Computed values

Formula & Space group & Case & Functional & Remark & Result \\
\hline
diamond cubic silicon & - & point defect Bᵢ & DFT (r2SCAN) & may be far off, from a poor partition & QTAIM charge of the B atom with the defect in the -1 charge state -2.08 e \\
wurtzite cadmium(II) sulfide & P6₃mc, no. 186 & point defect B_{Cd} & r2SCAN+rVV10 & - & QTAIM charge of the B atom with the defect in the +1 charge state 1.43 e \\